DFT results

When the reaction Sb(CH3)3(g) → Sb(CH3)2* + CH3* (dissociative adsorption; Sb(CH3)2 goes to the In atom and CH3 to the P atom) at the two atoms of one dimer (bare In and bare P) on clean mixed-dimer InP(001)-(2×4) surface (2.77 nm² cell) is calculated with r2SCAN+rVV10, the r(Sb-In), bond formed, in the product geometry is 2.81 Å and the r(C-P), bond formed, in the product geometry is 1.86 Å.